With r2SCAN+rVV10, we obtain for the band of the rock of CH3 bonded to Si (the 2nd highest in wavenumber of 3 such; one mode per cell) at the reacting site after the step N-H* + SiMe3Cl → N-SiMe2Cl* + CH4 on (0001)-oriented β-Si₃N₄ with 6.0 NH₂ and 6.0 NH surface species per nm² (cell covering 1.5 square nanometres) (remark: not checked against measurements; the product may have lower forms) an infrared intensity (per cell, field normal to the surface) of 2.5 km/mol.
Calculations on the deposition reaction Ti(CH₃)Cl₃ + 6 SiHCl₃ → TiSi₂ + SiCl₃CH₃ + 3 SiCl₄ + 6 HCl (solid TiSi₂, all other species gaseous) with CCSD(T) with measured sublimation enthalpies and rev-vdW-DF2's formation energy of the solid yield a reaction enthalpy at 298 K of 2.85 eV.
Calculations on the reaction Si-O + NH3 → Si-NH2 + H-O of one molecule with one Si-O bond in bond-switch-generated a-SiO₂ of normal density (for one 1.63 Å Si–O bond chosen for its low-energy transition state, attacked Si coordinated by 4 O, leaving O by 2 Si, Si–O–Si angle 133°) with r2SCAN on r2SCAN+rVV10 geometries (remark: barely checked against measurements; the glass is a bond-switching model; probably about 0.2 eV too low, to judge by coupled cluster on molecules) yield a transition-state energy (relative to the free gas and the empty glass) of 0.78 eV.
With LAK on r2SCAN geometries, we obtain for a Ga atom (bonded to 4 O; to 5 O without the defect; 3.52 Å from the defect) at an O vacancy (charge 0; the missing O was bonded to 2 Ga; nearest metals Ga at 1.3 Å, Ga at 1.6 Å, Ga at 3.0 Å, Ga at 3.5 Å and Ga at 3.7 Å) in amorphous Ga₂O₃ (a-Ga₂O₃) (remark: such values missed their lab check; a learned potential made the glass; includes a lasting rearrangement of the glass) a quadrupole coupling C_Q of ⁷¹Ga of 16.4 MHz.
With r²SCAN, we obtain for an O atom (bonded to 2 In and 2 Zn; to 2 In and 1 Zn without the defect; 3.39 Å from the defect) at interstitial H (charge -1; as a hydroxyl; nearest metals In at 2.6 Å, In at 2.6 Å, Ga at 2.7 Å, Ga at 2.8 Å and In at 2.8 Å) in amorphous InGaZnO4 of low density (5.24 g/cm³) (remark: not checked against measurements; a learned potential made the glass; metals trap two of the electrons, and in HSE06 such forms are almost never as stable as charge +1; without the cell's charged background, about 0.2 eV higher per unit of positive charge; with the core hole its sign may differ) an initial-state O 1s binding-energy shift (relative to its element's mean in the defect-free film) of -0.17 eV and an initial-state O 1s binding-energy shift (relative to the same atom without the defect) of -0.07 eV.
Calculations on the reaction [C4H9O3P]H* + MoO2Cl2 → [C4H9O3P]MoO2Cl* + HCl at a full inhibitor layer of butylphosphonic acid (bound by BuPO3H2 + OH* → PC4H10O3* + H2O; 3.4 per nm²) on amorphous TiO₂ with 4.1 OH/nm² (cell footprint 1.46 nm²) with HSE06-D3(BJ)//r2SCAN+rVV10 (remark: not checked against measurements; from a constrained structure, not a true saddle; one patch of a glass that a learned potential made; the products lie above the transition state) yield a transition-state energy (relative to the separated reactants) of -0.41 eV.
Calculations on pseudomorphic Mg on bare TiC(100) with r2SCAN+rVV10 (remark: this method missed its lab check on wetting) yield an energy per atom to add monolayer 1 from the unstrained bulk metal (negative if it wets) of -0.48 eV, an energy per atom to add monolayer 2 from the unstrained bulk metal of 0.05 eV, an energy per atom to add monolayer 3 from the unstrained bulk metal of 0.05 eV, a change in surface energy from the first monolayer, against the bulk metal of -0.83 J/m² and a binding energy per atom of the first monolayer against free atoms (positive if bound) of 2.30 eV.
Calculations on the gas-phase reaction CH3Br → CH2Br + H with a collision-limit estimate on ωB97M(2)//PBE0-D3(BJ) (remark: not checked against measurements) yield a log10 of an upper bound on the high-pressure rate constant in s⁻¹ (200 °C) of -29.2, a log10 of an upper bound on the high-pressure rate constant in s⁻¹ (300 °C) of -21.0 and a log10 of an upper bound on the high-pressure rate constant in s⁻¹ (400 °C) of -15.2.
With rev-vdW-DF2, we obtain for SiCl adsorbate on Mo₅Si₃(110), Si-terminated a shortest bond from adsorbate Si to surface Mo of 2.41 Å, a shortest bond from adsorbate Si to surface Si of 2.65 Å and a Si-Cl bond length within the adsorbate of 2.06 Å.
Calculations on CHCHC(CHC)CHC(ads) → CCHC(CHC)CHC(ads) + H(ads) on the Co(0001) surface with harmonic transition-state theory on rev-vdW-DF2 (remark: this method missed its lab check on barriers) yield a log10 of the forward rate constant in s⁻¹ (200 °C) of 8.7, a log10 of the forward rate constant in s⁻¹ (300 °C) of 9.5, a log10 of the forward rate constant in s⁻¹ (400 °C) of 10.1 and a log10 of the backward rate constant in s⁻¹ (300 °C, per site at unit coverages) of 9.0.
Calculations on an O atom (bonded to 1 In and 2 Ga; 3.72 Å from the defect) at interstitial H (charge +1; as a hydroxyl; nearest metals Ga at 2.3 Å, Ga at 2.5 Å, In at 2.7 Å, In at 3.1 Å and In at 3.3 Å) in amorphous In-Ga-O with In:Ga = 2:1 with r²SCAN (remark: such values missed their lab check; a learned potential made the glass; includes a lasting rearrangement of the glass) yield a quadrupole coupling C_Q of ¹⁷O of 5.87 MHz and a field-gradient asymmetry η of 0.52.
With ωB97M(2)//PBE0-D3(BJ), we obtain for the gas-phase reaction Si(NHiPr)(OMe)3 → Si(OMe)3 + NHiPr (remark: not checked against measurements) a bond dissociation enthalpy at 298 K of 464.7 kJ/mol.
Calculations on the reaction Al(CH₃)₂Cl* + RuCl₄* → Al(CH₃)₂Cl₂* + RuCl₃* on the Al-terminated RuAl(100) surface with RPBE//rev-vdW-DF2 (remark: this method puts whole depositions too far uphill; a bond is so stretched that an adsorbate may be little more than its pieces) yield a reaction energy (each species adsorbed separately) of -0.08 eV.
Calculations on As-substituted 2H-WS₂ (P63/mmc, 2.08% of S replaced, N_As = 7.7×10²⁰ cm⁻³) (layered crystal in bulk form, neutral dopant superlattice, r2SCAN+rVV10 cell parameters of the undoped host, SOC excluded) with TASK on r2SCAN+rVV10 geometries (remark: not checked against measurements) yield a Fermi level below the valence band edge (undoped host with as many holes in jellium) of 0.440 eV.
With RPBE + a Boltzmann size-effect model, we obtain for hcp ruthenium (Fuchs–Sondheimer p = 0, no grain-boundary scattering, averaged over orientations) a thin-film resistivity at 295 K (5 nm thick) of 12.1 μΩ cm, a thin-film resistivity at 295 K (10 nm thick) of 9.58 μΩ cm, a thin-film resistivity at 295 K (20 nm thick) of 8.28 μΩ cm and a thin-film resistivity at 295 K (50 nm thick) of 7.51 μΩ cm.
Calculations on the third intermediate in the aqueous cleavage of the Si-O bond of Si(OSiH3)2(OH)-OSiH3 (a cluster model of SiO2) by NH2O⁻ (3 further explicit waters, etchant at 1 mol/L, associative path; at this point: adduct) with B3LYP-D4/C-PCM yield a Si-O distance (bond to the leaving group) of 1.755 Å.
With GGA-PBEsol, we obtain for Pca2₁ Hf₀.₅Zr₀.₅O₂ with 6.25% Ga on cation sites, compensated by vacancies on 1.56% of O sites ((001) film, -2% biaxial strain, Hf₁₅Zr₁₅Ga₂O₆₃ SQS cell, single domain, axis 1 = long axis, axis 3 ∥ P (fluorite reference)) (remark: not checked against measurements) a piezoelectric constant d33,f of a clamped film (along its normal) of -0.82 pm/V.
With PBEsol on rescaled r2SCAN geometries (VASP), we obtain for Te_Ge at the (0001) I3 (T2) stacking fault in germanium (Ge) (P6₃/mmc) (defect charge of 0) (remark: not checked against measurements; the charge may not stay on the guest; a lower structure may be missing) a segregation energy (on the site nearest the fault plane, negative if bound) of 0.084 eV and a segregation energy (on the lowest site near the fault, negative if bound) of 0.064 eV.
Calculations on gaseous RuH(chd)(OH)(CO)2 (chd: 1,3-cyclohexadiene) with ωB97X-V (remark: a species has a lower, rearranged form) yield a dipole moment of 2.15 D.
With r²SCAN, we obtain for Li on Mo's site at the coherent twin boundary on (112) in Mo (Im-3m) (remark: not checked against measurements; the reference site may not be converged) a segregation energy (on the site nearest the fault plane, negative if bound) of 0.114 eV and a segregation energy (on the lowest site near the fault, negative if bound) of -0.129 eV.
Calculations on CH₂C(CH₂)NC(CH₃)NC(CH₂)CH₂(ads) → CH₂C(CH)NC(CH₃)NC(CH₂)CH₂(ads) + H(ads) on Ni-terminated δ-Ni₂Si(100) (axes b < a < c) with optB88-vdW//rev-vdW-DF2 (remark: the same calculation in rev-vdW-DF2 missed its lab check) yield an activation barrier from the adsorbed reactant of 0.92 eV.
Calculations on a single W self-diffusion hop by the vacancy mechanism in tungsten (W) (Im3̄m) (jump vector (0.5, 0.5, 0.5) in fractional coordinates, jump length 2.74 Å) with r2SCAN + a wind-force scattering model (remark: this method missed its lab check; the calculated sign isn't robust; its sign is often wrong in transition metals) yield an electron-wind coefficient K, the wind's effective charge times the resistivity (negative if pushed along the electron flow) (current along the jump) of 23 μΩ cm.
With RPBE//rev-vdW-DF2, we obtain for a layer of adsorbed C5H5 on a Ni(111) slab (0.85 nm² of surface per periodic cell) (remark: not checked against measurements; at best metastable in rev-vdW-DF2; a forced packing, past saturation) a mean formation energy per adsorbate (4.7 per nm², against CH4(g) and H2(g)) of 7.57 eV.
Calculations on H₂O on (010)-oriented ScSi with a mixed Sc/Si terminating layer (crystal axes chosen so that c < a < b) with rev-vdW-DF2 (remark: this method missed its lab check) yield an adsorption energy (negative if bound) of -0.85 eV.
Calculations on the reaction AlH(Cp)* → AlH* + (Cp)* on Al/Co-terminated CoAl(110) with optB88-vdW//rev-vdW-DF2 (remark: the same calculation in rev-vdW-DF2 missed its lab check) yield an activation barrier from the adsorbed reactant of 0.63 eV.
Calculations on a free-standing (110) film of 3 cation layers cut from monoclinic (P21/c) HfO2 (bare) with r2SCAN+rVV10 (remark: not checked against measurements; it may have no barrier to the lower form; only metastable) yield a surface energy (mean of both faces) of 2.22 J/m², an energy relative to the bulk monoclinic (P21/c) phase of 1749.6 meV per cation, an energy above the lowest structure found for this film of 121 meV per cation and a magnitude of the difference between its faces' vacuum levels of 0.11 eV.
With RPBE//rev-vdW-DF2, we obtain for the reaction Ir(chd)* → Ir(cyclo[CH2CHCHCHCHCH])* + H* on Ir(111) (chd: 1,3-cyclohexadiene) an activation barrier from the adsorbed reactant of 0.87 eV.
Calculations on the etch step *Sr + *OH + HF(g) → *Sr-F + H2O(g) (HF turning OH into H2O, with its F going to Sr) on hydroxylated tetragonal SrTiO3(001), SrO-ended, with 3.3 OH that bridge two Sr and 3.3 lattice OH per nm² (1.21 nm² cell) with RPBE//r2SCAN+rVV10 (remark: not checked against measurements; a better way to the gas may need less; the surface is metastable, as it has a lower form) yield a desorption energy of the gaseous product of 0.69 eV.
Calculations on gaseous WCl2(NH2)⁺ (triplet, cation of: amidodichlorotungsten) with ωB97X-D3(BJ) (remark: a ground state's spin is unsure) yield a W-Cl distance (center to ligand) of 2.194 Å, a W-N distance of 1.867 Å, a Cl-W-Cl angle of 115 degrees and a Cl-W-N angle of 122 degrees.
Calculations on Hf dopant on the Al sublattice at the (101̄0)-plane 180° domain wall in wurtzite AlN (zigzag inversion domain boundary (IDB*), charge state q = +1, one defect per 93 Å² of wall, planar wall motion) with r2SCAN+rVV10 (remark: not checked against measurements; uncorrected for its images' field, which can attract the wall) yield a barrier for the wall to step through the defect (easier direction) of 2.855 eV, a barrier for the wall to step through the defect (harder direction) of 2.887 eV, a highest overall climb for the wall to pass the defect (easier direction) of 3.179 eV and a highest overall climb for the wall to pass the defect (harder direction) of 3.192 eV.
Calculations on an isolated system of one neutral carbon atom and one neutral yttrium atom (lowest state identified, atoms colliding head-on, vs. initial relative kinetic energy) with scalar-relativistic r2SCAN (remark: not checked against measurements) yield a distance of closest approach (at 1000 eV) of 0.3952 Å and a distance of closest approach (at 3000 eV) of 0.2485 Å.
Calculations on the dissociation of adsorbed CH₃C(O)₂CHC(CH₃)O into adsorbed acetylacetonate and adsorbed O on Rh(111) (acac: acetylacetonate) with RPBE//rev-vdW-DF2 (remark: not checked against measurements) yield a reaction energy (each species adsorbed separately) of -0.70 eV.